At the r2SCAN+SOC level, a neutral La vacancy (next to 4 La and 12 Ni) in La3Ni8Au [Cm] (36-atom cell) shows a N(E) within ~0.4 eV of EF of 0.800 states/eV per atom.
According to r2SCAN+D3(BJ), silica [P212121, orthorhombic] has a theoretical widest DOS gap near the Fermi level EF of 6.343 eV and a theoretical electronic gap between occupied and empty levels of 6.343 eV. Experiment gives SiO2 (quartz, P3121) a band gap of 9.0 eV (approximate).
At the r2SCAN+SOC level, La3NiCu3 [P-1, triclinic] shows a N(E) within ~0.4 eV of EF of 0.719 states/eV per atom.
At the HSE06 level, the point defect Sn_Bi in Cs2Rb2HgBi2 [R-3m, rhombohedral] (1 in every 8 substituted) (remark: doubtful) shows a theoretical widest DOS gap near the Fermi level EF of 0.538 eV and a theoretical electronic gap between occupied and empty levels of 0.538 eV.
According to r2SCAN, a (11-20) slab of chromium nitride [P63/mmc, hexagonal] (slab thickness = 6.6 Å) (remark: doubtful: it includes the strain energy of another functional's geometry) has a surface energy σ of 2.30 J m⁻².
At the PBEsol level, In3AlP2SbAs [Cm, monoclinic] shows a bulk modulus B0 of 60 GPa.
At the HSE06 level, a (1 0 1) slab of TiCuSn4 [P4/mcc, tetragonal] (slab thickness = 4.2 Å) shows a theoretical E_gap of 0.00 eV.
According to r2SCAN, the neutral point defect V_Ti (4-fold site) in Ti5Ni4P4 [P-1, triclinic] (calculated in a cell of 26 atoms) has an average outward displacement of the defect's nearest neighbors of 0.013 angstrom and a maximum displacement of a host atom from its unrelaxed position of 0.047 angstrom.
At the MVS level, a (1 0 0) slab of SrRuIrSi2 [I-4m2, tetragonal] (slab thickness = 12.5 Å) shows a WF of 3.90 eV.
At the r2SCANh level, Mn substituting for Li in LiNbO2 [P63/mmc] (25% Mn) shows a M_tot per cell of 4 μ_B and a largest atomic spin magnetic moment of 3.727 μ_B.
At the HSE06 level, the (11-20) surface of Na4AgI5 [R-3m] (8.9 Å film) shows a theoretical E_gap of 3.74 eV.
At the PBEsol level, RuPt4Pd [P4/mmm, tetragonal] (remark: without LO-TO splitting) shows a highest Γ-point phonon frequency of 224 1/cm.
At the MACE-MPA-0 (machine-learned potential) level, Ba2ZrTaO6 [Fm-3m, cubic] shows an average volume per atom of 14.8 Å3/atom.
According to HSE06, a (1 0 0) slab of SrCaMgAsSb [Cmc21, orthorhombic] (slab thickness = 9.0 Å) has a VBM depth below vacuum of 3.98 eV.
At the r2SCAN level, a (11-20) slab of TlCdInBr6 [P312, trigonal] (slab thickness = 14.0 Å) shows a VBM depth below vacuum of 7.30 eV.
At the LDA level, the (100) surface of PbCd4Te5 [Imm2] (9.2 Å film) shows a CBM depth below vacuum of 3.99 eV.
At the HISS level, a (0 1 0) slab of FrLi2As [Pmmn, orthorhombic] (slab thickness = 14.1 Å) shows a theoretical minimum direct band gap of 1.300 eV.
According to LDA, Ge2Bi2Se5 [P-3m1, trigonal] has a bulk modulus B0 of 53 GPa.
At the HSE06 level, the point defect Cr_Zn in trirutile zinc tantalate (1 in every 4 substituted) (remark: doubtful: differences from other cells or methods may come from unequal k-meshes, smearings or other settings) shows a largest atomic spin magnetic moment of 3.345 μ_B.
At the PBEsol level, a (1 0 0) slab of Ga3NP2 [I-4m2, tetragonal] (slab thickness = 7.3 Å) shows an absorptance of the freestanding film at 589 nm of 2.601 % and an absorptance of the freestanding film at 193 nm of 15.39 %.
At the PBEsol level, Al substituting for Pt (next to 8 Cr and 4 Pt) in Cr5Pt3 [Cmmm] (1 in 12) (remark: doubtful: the cells may be in different spin or electronic states, so their differences needn't come from the stated change) shows a ΔE_sub of -0.12 eV.
At the r2SCAN level, a (1 1 0) slab of Ba3Au4Cu2 [C2/m, monoclinic] (slab thickness = 8.5 Å) shows a theoretical E_gap of 0.00 eV.
According to r2SCAN, V2AgGa [P21/m] has a formation enthalpy of -0.01 eV per atom.
At the PBEsol level, a (1 0 0) slab of Hf2Ge [I4/mcm, tetragonal] (slab thickness = 9.8 Å) shows a surface energy σ of 2.63 J m⁻².